orthorhombic Cr2MoGe [Ama2, No. 40] (-1% biaxial strain in the (010) plane) was studied in DFT-r2SCAN, where its longest Mo–neighbour distance in the first coordination sphere equals 2.902 Å and its (010) out-of-plane strain equals 0.798 %.
Within r²SCAN+rVV10, monoclinic Mo2WTe6 [C2/m, No. 12] (+1.2% biaxial strain in the (001) plane) is found to have a longest Mo–neighbour distance in the first coordination sphere of 3.117 Å and a (001) out-of-plane strain of -0.666 %.